HSE06 gives NaAgIn2S4 in No. 82 (remark: without LO-TO splitting) a highest Γ-point phonon frequency of 335 cm^-1.
HSE06 gives V2Cr3 in No. 139 (remark: without LO-TO splitting) a highest Γ-point phonon frequency of 373 cm^-1.
PET-OMAD-S (machine-learned potential) predicts that KMgBN2 in No. 119 (remark: without LO-TO splitting) has a highest Γ-point phonon frequency of 1666 cm^-1.
r²SCAN gives Sr2ScNbO6 in No. 12 ([001]–[010] shear strain: +2.4%) (remark: without LO-TO splitting) a highest Γ-point phonon frequency of 819 cm^-1.